Calculated properties

Q: What does HSE06 give for Cu₂HgS₂Se₂Sn (Fmm2)?
A: The computed band gap is 0.56 eV.